Fe2RhPt6 in C2/m by r²SCAN -> N_3d(E_F) of Fe in states/(eV·Fe atom) 0.47, N_4d(E_F) of Rh in states/(eV·Rh atom) 1.33, N_5d(E_F) of Pt in states/(eV·Pt atom) 0.61
NaSnSb in P63mc by r2SCAN+rVV10 -> N_5s(E_F) of Sn in states/(eV·Sn atom) 0.009, N_5p(E_F) of Sn in states/(eV·Sn atom) 0.026, N_5s(E_F) of Sb in states/(eV·Sb atom) 0.005, N_5p(E_F) of Sb in states/(eV·Sb atom) 0.028
Sr2AgGa3 in Fmmm by r²SCAN -> N_4d(E_F) of Sr in states/(eV·Sr atom) 0.38, N_4d(E_F) of Ag in states/(eV·Ag atom) 0.042, N_4s(E_F) of Ga in states/(eV·Ga atom) 0.024, N_4p(E_F) of Ga in states/(eV·Ga atom) 0.53
Mo2Rh5Pt in Amm2 by r²SCAN -> N_4d(E_F) of Mo in states/(eV·Mo atom) 0.70, N_4d(E_F) of Rh in states/(eV·Rh atom) 0.87, N_5d(E_F) of Pt in states/(eV·Pt atom) 0.59
tau-boride Sc2Ni21B6 by r²SCAN -> N_3d(E_F) of Sc in states/(eV·Sc atom) 0.20, N_3d(E_F) of Ni in states/(eV·Ni atom) 0.57, N_2p(E_F) of B in states/(eV·B atom) 0.18
La2Ir4Sn3Ge in P-4m2 by r²SCAN -> N_5d(E_F) of La in states/(eV·La atom) 0.70, N_4f(E_F) of La in states/(eV·La atom) 0.084, N_5d(E_F) of Ir in states/(eV·Ir atom) 0.45, N_5s(E_F) of Sn in states/(eV·Sn atom) 0.047, N_5p(E_F) of Sn in states/(eV·Sn atom) 0.32, N_4s(E_F) of Ge in states/(eV·Ge atom) 0.023
Y2Co5B2 in Cmcm by r²SCAN -> N_4d(E_F) of Y in states/(eV·Y atom) 0.33, N_3d(E_F) of Co in states/(eV·Co atom) 0.74, N_2p(E_F) of B in states/(eV·B atom) 0.16
La8CoRhIr2 in P2/m by r²SCAN -> N_5d(E_F) of La in states/(eV·La atom) 0.75, N_4f(E_F) of La in states/(eV·La atom) 0.072, N_3d(E_F) of Co in states/(eV·Co atom) 0.25, N_4d(E_F) of Rh in states/(eV·Rh atom) 0.091, N_5d(E_F) of Ir in states/(eV·Ir atom) 0.11